When Ag2 O5 Sb1 Sc1 [C2, no. 5] is calculated with r²SCAN+rVV10, the density ρ is 5.73 g/cc, the decomposition energy ΔEd (compound minus competing phases) is 89 meV atom⁻¹ and the cohesion energy is 4.78 eV/atom.